Crystal & Space group & Functional & Remark & Direct absorption onset at α = 1 μm⁻¹ [eV] & Theoretical onset energy in excess of the band gap E_g [eV] & Direct absorption onset at α = 10 μm⁻¹ [eV] & α at 589 nm (direct transitions only) [per μm] & Ideal solar cell efficiency for a 0.5 μm thick absorber with direct absorption only [%] \\
\hline
C₄H₄ClN₃ & P2₁/c, no. 14 & r2SCAN+rVV10 shifted to the HSE06 gap & - & 3.46 & 0.04 & 3.89 & 0.00 & 1.4 \\
MgBeS2 & I-42d & r2SCAN shifted to the HSE06 gap & - & 5.33 & 1.15 & 5.67 & 0.00 & 0.0 \\
Ba4B11O20F & Cmc21 & r2SCAN shifted to the HSE06 gap & - & 7.07 & 0.38 & 7.81 & 0.00 & 0.0 \\
BiCrWO₆ & P4₂nm, no. 102 & r2SCAN+U shifted to the HSE06 gap & - & 3.03 & 0.12 & 3.07 & 0.00 & 4.1 \\
ludwigite (Mg₂FeO₂(BO₃)) & - & r2SCAN+U shifted to the HSE06 gap & - & 3.87 & 0.85 & 4.38 & 0.00 & 0.4 \\
graftonite-type ferrous phosphate & - & r2SCAN+U shifted to the HSE06 gap & - & 4.29 & 0.50 & 5.91 & 0.00 & 0.0 \\
VOF2 & P2 & r2SCAN+U shifted to the HSE06 gap & - & 3.80 & 0.05 & 6.01 & 0.00 & 0.3 \\
C₂₆H₁₉N₃O₆ & C2, no. 5 & r2SCAN+rVV10 shifted to the HSE06 gap & - & 3.83 & 0.69 & 4.36 & 0.00 & 0.4 \\
C10H13ClN3O3P & P-1 & r2SCAN+rVV10 shifted to the HSE06 gap & - & 4.16 & 0.02 & 4.26 & 0.00 & 0.0 \\
C₁₂H₁₄O₆ & C222₁, no. 20 & r2SCAN+rVV10 shifted to the HSE06 gap & - & 5.08 & 0.02 & 5.09 & 0.00 & 0.0 \\
YAcGeO₅ & C2/c, no. 15 & r2SCAN shifted to the HSE06 gap & - & 5.30 & 0.33 & 6.68 & 0.00 & 0.0 \\
DyMo₂SbO₉ & C2/c, no. 15 & r2SCAN shifted to the HSE06 gap & 4f levels left out & 4.34 & 0.12 & 4.56 & 0.00 & 0.0 \\
Ba₃GeO₄ & Pmn2₁, no. 31 & r2SCAN shifted to the HSE06 gap & - & 3.59 & 0.00 & 3.90 & 0.00 & 0.9 \\
Mg2TeS & I-42d & r2SCAN+rVV10 shifted to the HSE06 gap & - & 3.55 & 0.14 & 4.27 & 0.00 & 1.2 \\
zinc orthovanadate & C2/c, no. 15 & r2SCAN shifted to the HSE06 gap & - & 4.77 & 0.16 & 4.89 & 0.00 & 0.0 \\
C₁₁H₁₂ClNO₄S & P1̄, no. 2 & r2SCAN+rVV10 shifted to the HSE06 gap & - & 3.78 & 0.06 & 3.95 & 0.00 & 0.3 \\
TlIn₂F₇ & Cmmm, no. 65 & r2SCAN shifted to the HSE06 gap & - & 5.48 & 0.35 & 5.77 & 0.00 & 0.0 \\
Rb₃MgNi₂F₉ & P3̄m1, no. 164 & r2SCAN+U shifted to the HSE06 gap & - & 6.75 & 0.35 & 6.93 & 0.00 & 0.0 \\
C₁₂H₁₂Dy₂N₂O₁₆ & P1̄, no. 2 & r2SCAN+rVV10 shifted to the HSE06 gap & 4f levels left out & 5.22 & 0.35 & 6.23 & 0.00 & 0.0 \\
Hg(NO3)I & Pnma & r2SCAN+rVV10 shifted to the HSE06 gap & - & 3.88 & 0.26 & 4.51 & 0.00 & 0.3 \\
Mn₂Ga₄O₉ & C2/c, no. 15 & r2SCAN+U shifted to the HSE06 gap & - & 2.87 & 0.04 & 4.23 & 0.00 & 4.3 \\
C₁₄H₂₀CuN₁₀O₈ & P1̄, no. 2 & r2SCAN+rVV10 shifted to the HSE06 gap & - & 4.78 & 0.60 & 6.80 & 0.00 & 0.0 \\
Li2CaHfCl8 & P-1 & r2SCAN+rVV10 shifted to the HSE06 gap & - & 5.17 & 0.23 & 5.62 & 0.00 & 0.0 \\
magnesium orthotellurate & R3̄, no. 148 & r2SCAN shifted to the HSE06 gap & - & 5.55 & 0.44 & 6.08 & 0.00 & 0.0 \\